First-principles data

| Crystal | Symmetry | Case | Theory | Remark | Result |
|---|---|---|---|---|---|
| Ag₂CuPS₄ | I4̄, #82 | - | r2SCAN+D3(BJ) | - | hole mass (harmonic mean over directions) 0.872 m_e |
| D019 MoIr₃ | - | +1.5% biaxial strain parallel to (0001), zero out-of-plane strain | PBEsol | - | lowest optical phonon at the zone centre (negative if imaginary) 96.64 cm⁻¹ |
| Sr₆HfO₈ | Fm3̄m, #225 | - | DD-PBE0+SOC | - | theoretical band gap 6.2 eV |
| BaSrScNbO₆ | Cm, #8 | (001) in-plane biaxial strain of +0.5% | GW (G0W0@HSE06) | - | theoretical smallest direct gap 4.920 eV |
| ZnSiSe₃ | R3̄, #148 | - | PBEsol | without LO-TO splitting | top optical phonon 414 cm⁻¹ |
| CuGa₃As₂Te₂ | P4̄m2, #115 | (110) in-plane biaxial strain of -0.5% | r2SCAN | without LO-TO splitting | top optical phonon 259 cm⁻¹ |
| Cu₂ZnSnSe₂Te₂ | Fmm2, #42 | - | r2SCAN | - | density of states within about 0.2 eV of the Fermi level 0.079 states/eV per atom |
| CoGe2 | Cmce | - | LDA | - | density of states within about 0.4 eV of the Fermi level 0.471 states/eV per atom |
| Zn₃Pt₆CoNi₂ | C2/m, #12 | - | GAM | - | density of states within about 0.4 eV of the Fermi level 0.880 states/eV per atom; spin polarisation near the Fermi level -60.24 %; largest spin moment on one atom 2.163 μB |
| BeCdZn₂Te₄ | P4̄m2, #115 | - | PET-OMat-S (machine-learned potential) | without LO-TO splitting | top optical phonon 438 cm⁻¹ |
| Cs₂SrCaCl₆ | Fm3̄m, #225 | - | PET-MAD-S 1.6 (machine-learned potential) | - | volume 34 Å³ per atom |
| Y3Rh2Ag | P4/mmm | +1.5% biaxial strain in the (001) plane, other dimensions held | r2SCAN | without LO-TO splitting | top optical phonon 189 cm⁻¹ |
| Be₄TeS₃ | Pm, #6 | - | optB86b-vdW | doubtful: it includes the strain energy of another functional's geometry | energy of formation -0.9 eV per atom |
| HfIr₂Ga | I4/mmm, #139 | (001) in-plane biaxial strain of -0.8% | r2SCAN | - | volume 15 Å³ per atom |
| TiVN | P3m1 | - | PBEsol | - | bulk modulus 226 GPa |
| Ga3AlAs3Sb | R3m | - | r2SCAN | - | hole mass (harmonic mean over directions) 0.129 m_e |
| Zr2Si | I4/mcm | +1.6% biaxial strain in the (001) plane | r2SCAN | - | strain normal to the (001) plane -0.911 % |
| Lu₂S₂Te | Immm, #71 | - | HSE06 | - | theoretical band gap 2.5 eV |
| In₃AlN₄ | Amm2, #38 | - | revPBE0 | - | theoretical smallest direct gap 1.945 eV |
| Au₃As | Pm3̄m, #221 | - | WC | - | energy of formation 0.5 eV per atom |
| Ca2MgO3 | P-3m1 | - | N12 | - | hole mass (harmonic mean over directions) 0.964 m_e; shear modulus (Hill average) 79.01 GPa; Young's modulus (Hill average) 196.5 GPa; elastic constant C11 226.2 GPa; elastic constant C12 84.73 GPa |
| HfTi₂C₂N | P3m1, #156 | - | LDA (VWN) | - | density of states within about 0.2 eV of the Fermi level 0.225 states/eV per atom |
| Au₂AgZn | P4/mmm, #123 | at 3 GPa | r2SCAN | - | lattice constant a 2.994 Å; density 14.58 g/cm³; mean distance to the nearest neighbour 2.730 Å; shortest distance from Ag to its first shell of neighbours 2.888 Å; change in volume -2.148 % |
| AgCuGa₂SeSTe₂ | P1, #1 | - | optB88-vdW+U | - | hole mass (harmonic mean over directions) 0.174 m_e |
| CaCdSn₂O₆ | Imm2, #44 | - | HSE06 | - | theoretical band gap 3.2 eV |
| EuZn | P4/mmm, #123 | - | HSE06 | - | theoretical band gap 0.0 eV |
| ScNi₄Ag | F4̄3m, #216 | - | r2SCAN | - | volume 13 Å³ per atom |
| Mg₂AlGa₃O₈ | R3̄m, #166 | under +4.5% shear between [112̄0] and [11̄00] | AM05 | - | energy relative to the unstrained cell 6.126 meV/atom; shear stress 4.248 GPa |
| Al₅As₄Sb | Imm2, #44 | - | PBEsol | - | volume 24 Å³ per atom |
| HfNb₃O₆ | R3̄, #148 | - | r2SCAN | - | energy of formation -2.9 eV per atom |
| ScGaN₂ | R3̄m, #166 | +2.4% uniaxial deformation along [112̄0], cell otherwise fixed | evGW0@r2SCAN | - | theoretical smallest direct gap 3.950 eV |
| SrSn₅ | P6/mmm, #191 | keeping the SrIn₅ lattice | PBEsol | - | mean distance to the nearest neighbour 3.126 Å; mean distance from the Sn site to its first shell of neighbours 3.338 Å |